DFT results

With ωB97M-V//r²SCAN+rVV10, we obtain for a neutral C atom on Si's site in clean 2×1 Si(001) with all top-layer sites occupied by antimony (A = 2.36 nm² per surface cell) (remark: r2SCAN+rVV10 missed its lab check) a segregation energy to the 3rd atomic layer from the 9th, between the dimer rows (negative = energetically favored) of 0.35 eV, a ΔE(9→3) under a dimer row, negative when favorable of -0.75 eV, an energy of the atom in the fourth layer between the dimer rows relative to the ninth layer of 0.22 eV, a ΔE$_{seg}$ (L9 → L4, sub-dimer-row site), <0 favourable of -0.48 eV and an energy of the atom in the sixth layer relative to the ninth layer of -0.03 eV.